Simulation summary

compound  symmetry  case  functional  remark  result
rearranged form of hydroxylated hexagonal La2O3(0001), with OH, after adsorbing 1.7 HF per nm²  -  removal of one surface atom as H2O(g), 1.20 nm² cell  RPBE//r²SCAN+rVV10  not checked against measurements; a rebuilt layer, which a real surface needn't reach; an upper bound  lowest-energy removal cost among the sites examined, any ligands taken off the surface 0.56 eV
rearranged bare monoclinic HfO₂(001) after adsorption of 17.1 HF/nm²  -  removal of one surface atom as H2O(g), 1.05 nm² surface cell  rev-vdW-DF2//r²SCAN+rVV10  not checked against measurements; a rebuilt layer, which a real surface needn't reach; an upper bound  lowest-energy removal cost among the sites examined, any ligands taken off the surface 0.77 eV
gas-phase dissociative electron attachment e⁻ + GaMe(OMe)2 → GaMe(OMe)⁻ + OCH3  -  -  ωB97M-V//ωB97X-D3(BJ)  not checked against measurements  thermochemical threshold E_th(0 K) 2.33 eV
ZnEt2 adsorbed on bare amorphous InGaZnO4  -  molecularly adsorbed at 0.86 per nm²  rev-vdW-DF2//r²SCAN+rVV10  not checked against measurements; one small patch, and a learned potential made the glass; at best metastable, as a reacted form is lower in r2SCAN+rVV10  adsorbate binding energy E_b (more negative = stronger binding) -1.31 eV
gas-phase abstraction Ir(MeCp)(chd) + NH2 → Ir(cyclo[C(CH2)CHCHCHCH])(chd) + NH3  -  chd: 1,3-cyclohexadiene  transition-state theory with Eckart tunneling on PBE0-D3(BJ)//ωB97X-D3(BJ)  not checked against measurements  log₁₀[k_∞(100 °C)/(cm³ molec⁻¹ s⁻¹)] -15.0; log₁₀[k_∞(200 °C)/(cm³ molec⁻¹ s⁻¹)] -14.8; log₁₀[k_∞(300 °C)/(cm³ molec⁻¹ s⁻¹)] -14.6; log₁₀[k_∞(400 °C)/(cm³ molec⁻¹ s⁻¹)] -14.4
Si-Si bond oxidation by Cl₂ in water (silicon cluster model SiH(SiH₃)₂-SiH₃)  -  one-step oxidation, [etchant] = 1 M, 3 extra explicit H2O  PBE0-D3(BJ)/SMD//B3LYP-D4  this method missed its lab check; the change with temperature is unreliable  log10 of the Eyring rate constant per bond (s⁻¹) at 80 °C and 1 M etchant 0.0
SiO₂ (amorphous, 4.1 surface OH per nm²)  -  Hf atom (in C7H11HfN; bonded to N and 5 C, and to 2 O of the surface) of the adsorbed product of the step O-H* + O-Hf(C5H5)(NMe2)2* → (O)2Hf(C5H5)(NMe2)* + HNMe2 (earlier: HfCp(NMe2)3 binds at O-H and loses NMe2 as HNMe2), 0.69 nm⁻² coverage  r²SCAN on r²SCAN+rVV10 geometries  one small patch, and a learned potential made the glass; the surface is metastable, as it has a lower form; the product may have lower forms  Q_Bader of Hf (ground state) 2.42 e; final-state Bader charge of Hf, including the core-hole charge 2.42 e; adsorbate's uptake of Bader electrons in response to core ionisation (overstates the charge transfer) 0.35
reaction Mo(N(CH3)2)4(g) + 2 SiH3CH3(g) → MoSi2(s) + 2 HN(CH3)2(g) + 2 CH3NCH2(g) + 2 H2(g) + 2 CH4(g)  -  -  optB88-vdW//rev-vdW-DF2  this method missed its lab check, putting depositions too far uphill  electronic energy change of the reaction, ΔE -0.84 eV; free energy change of the reaction at 200 °C, 1 bar of each gas -4.03 eV; free energy change of the reaction at 300 °C, 1 bar of each gas -4.67 eV; free energy change of the reaction at 400 °C, 1 bar of each gas -5.30 eV
Sb  Pm-3m  r2SCAN structure  r²SCAN with spin–orbit coupling  without dispersion, so weakly bound layers or chains may lie too far apart; the lattice has imaginary phonons at 295 K in one or more functionals  G/A (ballistic) across (001) 0.850 ×10¹⁵ S/m²; G/A (ballistic) across (110) 1.01 ×10¹⁵ S/m²; G/A (ballistic) across (111) 1.12 ×10¹⁵ S/m²
aqueous [Pb(C₃H₄N₂)(H₂O)₄]²⁺ ion  -  roughly square pyramidal, singlet, ligand bound by 1 ring N, protonated at ring N; ligand, in any protonation state: pyrazole  B3LYP-D4/C-PCM with no outer waters  -  r(O–H) for the most positive H 0.972 Å; E_ZPE 439.1 kJ/mol; coordination number of lead 5
Co at the Σ5 (210)[001] symmetric tilt grain boundary in fcc Ir  -  one solute atom per 0.83 nm²  DFT (r2SCAN)  this method missed its lab check  segregation energy at the preferred site with respect to the substitutional position in bulk Ir (negative = exothermic) -0.21 eV
methyl-terminated OSG (SiCOH) with Me/Si ≈ 0.67 (Si₂₇C₁₈O₄₅H₅₄ cell)  -  one HF molecule, one amorphous cell, at the diffusion path's bottleneck, nearest atom 2.19 Å from its center in the gas-free matrix, minimum penetrant–matrix distance H–H 1.87 Å  r²SCAN+rVV10  not checked against measurements; the glass is a bond-switching model; a lower path may be missing  percolation barrier for permeation through the glass, measured from the free gas -0.22 eV; diffusion barrier (highest point on the lowest-barrier path through the glass, relative to the lowest-energy site) 0.35 eV; ZPE correction to the permeation barrier 0.03 eV
wurtzite Al₀.₆₇Sc₀.₃₃N doped with 16.7% La on the cation sites  -  (0001) thin film under -2% biaxial strain, one quasirandom Al₂₄Sc₁₆La₈N₄₈ supercell  DFT (PBEsol)  the same calculation in r2SCAN+rVV10 missed its lab check  optical dielectric constant normal to the c-axis 6.43; ε_∞ parallel to c 6.54
regular Si-O bond near the interface of Al2O3 on Si(001)  -  0.0 Å into the Si from interface 1, the upper (001) face of Si against Al2O3, total charge 0, reaction: Si-O + H2 → Si-H + H-O  DFT (r2SCAN)  one path at one site in one model; not checked against measurements  activation energy of the forward reaction 2.37 eV; reverse energy barrier 0.53 eV; E_FS − E_IS 1.85 eV
Cu(111)/w-Al₀.₇₅Sc₀.₂₅N(0001)/Cu(111) capacitor in short circuit  -  single-domain film of 8 cation layers, minority cations ordered in zigzag chains, sharp interfaces, fcc Cu electrodes strained to the film lattice  r²SCAN+rVV10  not checked against measurements  out-of-plane zero-field polarization of the structure at the film center, relative to the layered hexagonal phase 117.2 μC cm⁻²; D-field in the middle of the film 117.4 μC cm⁻²; out-of-plane strain at the film center relative to bulk with the same in-plane lattice parameters 0.1 %; mean cation–anion relative polar displacement along the plane normal in the bulk 0.55 Å
aq. reaction producing SiF(SiH₃)₂(OSiH₃) + SiH₄ from HF + Si(SiH₃)₃(OSiH₃)  -  1 M in pure H2O, no dissociation, no explicit solvent waters  r²SCAN-D4/SMD//B3LYP-D4  checked against only a few measurements; the continuum hydrates HF too weakly  ΔG_rxn at 25 °C -124.8 kJ/mol
bond scission in CH₃CCHCCH₃* forming CH₃CCHCCH₂* + H* on Al-terminated θ-CuAl₂(001) after preadsorption of 10.9 O atoms nm⁻²  -  surface cell area 1.46 nm²  harmonic transition-state theory on rev-vdW-DF2  this method missed its lab check on clean surfaces' barriers; the surface itself rearranges; the layer rearranges into a higher form than its reference, and a lower one may exist; the layer has a lower arrangement that the search missed; the barrier may be too high, as the path starts above the reactants' lowest state; may include a further rebuilding of the surface  common logarithm of the rate constant of the back reaction in s⁻¹ per site, at 300 °C and unit coverages -9.3
rhombohedral Sb2Te3  R-3m  O on Te's site, on the 6c site with 3 Sb neighbours at a mean 3.00 Å  r²SCAN+rVV10  -  shortest O–Sb bond length, q = 0 2.04 Å; O dopant offset from the lattice site at q = 0 1.11 Å
SiH₃ on the (0001) surface of ruthenium precovered with 11.8 oxygen atoms per nm²  -  surface cell area 1.02 nm²  optB88-vdW//rev-vdW-DF2  the same calculation in rev-vdW-DF2 missed its lab check on clean surfaces  energy of formation from SiH₄(g) and H₂(g) -0.72 eV; coverage-induced change in adsorption energy from the clean surface (positive if weaker) 1.65 eV
diamond cubic Si  -  complex formed by a substitutional arsenic impurity and a substitutional carbon impurity, μ_tot(q = +1) = 0 μB, μ_tot(q = 0) = 1 μB  DD-r²SCAN  the pair isn't bound at some charges; such barriers missed their lab check, and real ones can be far lower  height of the crossing point above the initial-state minimum in the configuration coordinate diagram, hole capture at q = 0 0.01 eV
NiSi₂  Fm3̄m  randomly placed C atoms on Si sites, Si-site fraction 4%, overall site fraction 2.9/100  DFT (PBEsol)  -  root mean square deviation (RMSD) of atomic positions from the lattice sites 0.05 Å; largest principal strain against the perfect crystal at equal volume (in any cell, uncertain by up to 2 points) 0.6 %
adsorbed B₂H₆ on clean AlN(101̄0)  -  coverage 1.08 per nm², reacted: 1 of its B on 1 N, 1 of its B on 1 Al, rearranged, and in the adsorbate 1 B-H bond opened  r²SCAN+rVV10  not checked against measurements; other products may be lower  energy change on reactive adsorption of the gas-phase molecule (negative if exothermic) -2.51 eV
gaseous W(NtBu)2(NMe2)2⁺  -  doublet, cation of: bis(tert-butylimido)bis(dimethylamido)tungsten (BTBMW)  ωB97X-D3(BJ)  -  zero point energy (ZPE) 11.413 eV
hydrogen interstitial defect in a-Ga-Zn-O, Ga/Zn = 1/1  -  site mean  HISS + transition-state theory with r²SCAN prefactors  a learned potential made the glass; not checked against measurements  lg(k/s⁻¹) of the lowest-barrier H⁺ hop to a different O at 100 °C, charge state +1 2.6; lg(k/s⁻¹) of the lowest-barrier H⁺ hop to a different O at 250 °C, charge state +1 5.5; lg(k/s⁻¹) of the lowest-barrier H⁺ hop to a different O at 400 °C, charge state +1 7.2
O-covered bcc W(110) (15.8 O/nm², random deposition followed by annealing)  -  averaged over 2 configurations, surface cell area 114 Å²  PBEsol with spin–orbit coupling + Boltzmann transport  the same calculation in r2SCAN missed its lab check  1 - p (0 for a specular surface) 0.530; resistivity increase due to surface scattering times film thickness, per surface, for thick films, averaged over the direction of current flow 8.35 μΩ cm nm; surface-scattering contribution to the resistivity–thickness product per surface, thick-film limit, current along [001] 9.60 μΩ cm nm; surface-scattering contribution to the resistivity–thickness product per surface, thick-film limit, current along [11̄0] 7.11 μΩ cm nm
elementary step SiCl₃N(C(CH₃)(NCH₃))(CH₃)* → SiCl₂N(C(CH₃)(NCH₃))(CH₃)* + Cl* on CoSi(100) with mixed Co/Si termination  -  -  rev-vdW-DF2  not checked against measurements; a lower, chelated state may have been missed  Δ_rE for separately adsorbed species -1.75 eV
amorphous InZnO_x (In/Zn = 2/1)  -  Zn atom (bonded to 4 O; to 5 O without the defect; 2.94 Å from the defect) at interstitial H (charge -1; as a hydroxyl; nearest metals Zn at 2.2 Å, In at 2.6 Å, Zn at 2.9 Å, In at 3.1 Å and In at 3.1 Å)  LAK on r²SCAN geometries  such values missed their lab check; a learned potential made the glass; the structure isn't a minimum in HSE06; it may ionize in a larger cell; metals trap two of the electrons, and in HSE06 such forms are almost never as stable as charge +1; includes a lasting rearrangement of the glass  ⁶⁷Zn C_Q -13.9 MHz
calcium and titanium co-doped zinc blende GaN, 16.7 at.% Ca and 16.7 at.% Ti on the cation sublattice  -  σ = 0, single SQS configuration, Ga₃₂Ca₈Ti₈N₄₈  DFT (r2SCAN)  not checked against measurements  unit-cell parameter a 4.636 Å
wurtzite AlN with Mg on 12.5% of the cation sites and Zr on 12.5% of the cation sites, with the dopants confined to every second basal plane  -  stress-free, Al36Mg6Zr6N48 cell, single domain  hybrid DFT (HSE06)  not checked against measurements  e33 1.80 C/m²; e31 -0.61 C/m²; e15 -0.37 C/m²; effective e31 of a clamped film -1.36 C/m²
the reaction OC(O)C(O)CC(O)O* → CC(O)C(O)O* + CO2* on Cu(111)  -  -  r²SCAN+rVV10//rev-vdW-DF2  not checked against measurements  Δ_rE for separately adsorbed species 0.50 eV
I2 on Si-terminated CoSi₂(111)  -  -  r²SCAN+rVV10//rev-vdW-DF2  the same calculation in rev-vdW-DF2 missed its lab check on binding energies; some starts fell apart, so it may be short-lived  harmonic ΔG_ads at 200 °C, 10 Pa -0.05 eV; harmonic ΔG_ads at 300 °C, 10 Pa 0.18 eV; harmonic ΔG_ads at 400 °C, 10 Pa 0.41 eV
V_OH defect (one H inside an O vacancy) in a-In-Ga-Zn-O with In:Ga:Zn = 10:1:1  -  charge state -1, H bonded to two In atoms (1.86 and 1.94 Å), closest O 2.80 Å away from H  DFT (r2SCAN)  a learned potential made the glass; this method's wavenumbers just missed their lab check  highest harmonic wavenumber of H 1523 cm-1; H Bader charge -0.47 e